rhombohedral GaAl(BO₃)₂ (space group R3̄), 600 K by DFT (r2SCAN) -> lattice component of thermal conductivity (κ_l) 9.8 W m⁻¹ K⁻¹, isotope-pure lattice thermal conductivity (LTC) 10 W m⁻¹ K⁻¹, lattice thermal conductivity including grain-boundary scattering (100 nm grains) 7.6 W m⁻¹ K⁻¹, thermal diffusivity due to phonons 2.4 mm²/s, ρc_v 4.17 MJ/(m³ K), heat-capacity-weighted anharmonic linewidth (% of frequency) 1.9
monoclinic Na₃SnSi₃O₉F (space group C2/m), 300 K by DFT (r2SCAN) -> lattice thermal conductivity along the a axis 2.7 W m⁻¹ K⁻¹, κ_ph ∥ b 2.2 W m⁻¹ K⁻¹, lattice thermal conductivity κ_l in the c direction 2.7 W m⁻¹ K⁻¹
orthorhombic ErCu₃O₂(SeO₃)₂Cl (space group Pmmn), 300 K by DFT (r2SCAN) -> lattice thermal conductivity along the a axis 1.5 W m⁻¹ K⁻¹, κ_ph ∥ b 1.7 W m⁻¹ K⁻¹, lattice thermal conductivity κ_l in the c direction 1.0 W m⁻¹ K⁻¹
monoclinic HgZn₂Se₃ (space group Cc), 300 K by r²SCAN+rVV10 -> lattice thermal conductivity along the a axis 1.5 W m⁻¹ K⁻¹, κ_ph ∥ b 1.2 W m⁻¹ K⁻¹, lattice thermal conductivity κ_l in the c direction 1.7 W m⁻¹ K⁻¹
hexagonal ordered W₀.₅Mo₀.₅Se₂ (space group P6̄m2), 600 K by r²SCAN+rVV10 -> lattice thermal conductivity along the a axis 24 W m⁻¹ K⁻¹, κ_ph ∥ b 24 W m⁻¹ K⁻¹, lattice thermal conductivity κ_l in the c direction 0.68 W m⁻¹ K⁻¹
orthorhombic GeSeS (space group Pmm2), 300 K by r²SCAN+rVV10 -> lattice component of thermal conductivity (κ_l) 17 W m⁻¹ K⁻¹, isotope-pure lattice thermal conductivity (LTC) 18 W m⁻¹ K⁻¹, lattice thermal conductivity including grain-boundary scattering (100 nm grains) 11 W m⁻¹ K⁻¹, thermal diffusivity due to phonons 11 mm²/s, ρc_v 1.56 MJ/(m³ K), heat-capacity-weighted anharmonic linewidth (% of frequency) 0.90
orthorhombic Li₂PdP₂O₇ (space group Imma), 600 K by DFT (r2SCAN) -> lattice component of thermal conductivity (κ_l) 2.4 W m⁻¹ K⁻¹, isotope-pure lattice thermal conductivity (LTC) 2.4 W m⁻¹ K⁻¹, lattice thermal conductivity including grain-boundary scattering (100 nm grains) 2.1 W m⁻¹ K⁻¹, thermal diffusivity due to phonons 0.83 mm²/s, ρc_v 2.88 MJ/(m³ K), heat-capacity-weighted anharmonic linewidth (% of frequency) 4.1
Ba2Fe2Ti4O13 (space group C2/m), at 600 K by r²SCAN+U -> lattice thermal conductivity along the a axis 1.9 W m⁻¹ K⁻¹, κ_ph ∥ b 2.9 W m⁻¹ K⁻¹, lattice thermal conductivity κ_l in the c direction 2.3 W m⁻¹ K⁻¹
La2ZnPtO6 (space group P21/c), at 300 K by DFT (r2SCAN) -> lattice component of thermal conductivity (κ_l) 4.1 W m⁻¹ K⁻¹, isotope-pure lattice thermal conductivity (LTC) 4.1 W m⁻¹ K⁻¹, lattice thermal conductivity including grain-boundary scattering (100 nm grains) 2.9 W m⁻¹ K⁻¹, thermal diffusivity due to phonons 1.5 mm²/s, ρc_v 2.68 MJ/(m³ K), heat-capacity-weighted anharmonic linewidth (% of frequency) 3.0
cubic MgTiIrGa (space group F4̄3m), 300 K by DFT (r2SCAN) -> lattice component of thermal conductivity (κ_l) 8.5 W m⁻¹ K⁻¹, isotope-pure lattice thermal conductivity (LTC) 8.6 W m⁻¹ K⁻¹, lattice thermal conductivity including grain-boundary scattering (100 nm grains) 6.1 W m⁻¹ K⁻¹, thermal diffusivity due to phonons 3.3 mm²/s, ρc_v 2.53 MJ/(m³ K), heat-capacity-weighted anharmonic linewidth (% of frequency) 1.1
trigonal BaSb₂O₆ (space group P3̄1m), 300 K by DFT (r2SCAN) -> lattice thermal conductivity along the a axis 10 W m⁻¹ K⁻¹, κ_ph ∥ b 10 W m⁻¹ K⁻¹, lattice thermal conductivity κ_l in the c direction 4.0 W m⁻¹ K⁻¹
rhombohedral Ba₃MgUS₆ (space group R3̄c), 300 K by r²SCAN+rVV10 -> lattice component of thermal conductivity (κ_l) 2.1 W m⁻¹ K⁻¹, isotope-pure lattice thermal conductivity (LTC) 2.1 W m⁻¹ K⁻¹, lattice thermal conductivity including grain-boundary scattering (100 nm grains) 1.4 W m⁻¹ K⁻¹, thermal diffusivity due to phonons 1.4 mm²/s, ρc_v 1.48 MJ/(m³ K), heat-capacity-weighted anharmonic linewidth (% of frequency) 2.4